DFT results

formula  symmetry  case  method  result  measured
SrPdF6  R-3  -  r2SCAN+rVV10  cell volume per atom 14.5 Å³ per atom  -
CaTh4(AsO4)6  I-4m2, #119  -  hybrid DFT (HSE06)  theoretical band-gap energy 5.33 eV  -
wurtzite ZnSe  P6_3mc, #186  -  hybrid DFT (HSE06)  theoretical direct band gap 2.52 eV  band gap 2.8 eV (wurtzite, 300 K, direct)
MoGeSi  Pnma, #62  (201) face  DFT (r2SCAN)  surface energy σ 2.16 J m⁻²  -
Ti2NS2  P-3m1  -  DFT (r2SCAN)  cell volume per atom 15.3 Å³ per atom  -
As4S3  P2_1/m, #11  -  r2SCAN+rVV10  ΔE_f -0.12 eV atom⁻¹  -
BaTe  P-3m1, #164  -  r2SCAN+rVV10  shear elastic modulus 17 GPa; elastic modulus 44 GPa  -
Ni7Ga2O10  P-1  -  r2SCAN+U  cell volume per atom 9.5 Å³ per atom  -
Cs6ZnAs2Se  R-3m, #166  (0001) face  r2SCAN+rVV10  ionisation energy I at the semilocal level 2.16 eV; electron affinity χ from a semilocal functional 1.07 eV  -
Ca2LuTaO6  Pc, #7  -  DFT (r2SCAN)  magnetization M 0.00 μB per atom  -
Ba3Pt7Au8  P-62m, #189  point defect v_Pt^{0}, Pt-rich  DFT (r2SCAN)  formation enthalpy 0.13 eV  -
Ni5Be4Si2  Immm, #71  (123) face, no spin  DFT (LDA)  workfunction 5.25 eV  -